DFT results

With DFT (r2SCAN), we obtain for 3C-SiC (F-43m) with Cd on 6.25% of the Si sites (3.0×10²¹ cm⁻³) (periodic array of neutral dopants, at the undoped r2SCAN lattice, no spin-orbit coupling) (remark: not checked against measurements; its carriers are neither clearly free nor bound) a doping-induced shift of the lowest level of the split conduction band edge (minority spin) of -0.869 eV, a minority-spin CB edge spectral weight in the lowest split component of 7 %, a minority-spin CB edge shift (doped − undoped), second-lowest split level of 0.391 eV and a spectral weight of the second-lowest-energy component of the split conduction band minimum in the minority-spin channel of 85 %. With TASK on r²SCAN geometries, we obtain for heavily bismuth-doped ZnO (P63mc, 6.25% of the zinc replaced, 2.6×10²¹ dopant atoms/cm³) (regularly spaced neutral dopants, constrained to the pristine r2SCAN cell, no SO coupling) (remark: not checked against measurements) a conduction band edge shift ΔE$_{c}$ on doping (lowest split level) of -2.609 eV, a spectral weight of the lowest sublevel of the split CBM of 23 %, a change in energy on doping of the second-lowest level arising from the conduction band edge splitting of 0.489 eV and a spectral weight of the second-lowest level formed by splitting of the conduction band edge E$_{c}$ of 67 %. With DFT (r2SCAN), we obtain for P63mc 4H-SiC with 1.56% substitution of Si by Pb (7.6×10²⁰ cm⁻³) (periodically repeated neutral dopants, h site coordinated by 4 C, r2SCAN lattice constants of the pristine host, site symmetry 3m, no SOC) (remark: not checked against measurements; another form is close in energy, and other methods may prefer it) a conduction band edge shift ΔE$_{c}$ on doping (lowest split level) of -0.015 eV, a spectral weight of the lowest sublevel of the split CBM of 30 %, a change in energy on doping of the second-lowest level arising from the conduction band edge splitting of 0.029 eV and a spectral weight of the second-lowest level formed by splitting of the conduction band edge E$_{c}$ of 62 %. With LAK on r²SCAN geometries, we obtain for GaP (space group F-43m) doped with 7.7×10²⁰ cm⁻³ Ge occupying 3.12% of the Ga sublattice (regularly spaced neutral dopants, constrained to the pristine r2SCAN cell, no SO coupling) (remark: not checked against measurements; its carriers are neither clearly free nor bound; the conduction band edge is ill-defined) a lowest majority-spin CBM sublevel shift (doped minus undoped) of -0.226 eV, a majority-spin spectral weight of the lowest CBM sublevel of 34 %, a doping-induced shift of the second-lowest sublevel of the split conduction band edge (majority spin) of -0.002 eV, a majority-spin spectral weight of the second-lowest split conduction-band-edge level of 56 %, a shift on doping of the third-lowest level of the split conduction band edge (majority spin) of 0.212 eV and a majority-spin spectral weight of the third-lowest level of the split bottom of the conduction band of 9 %.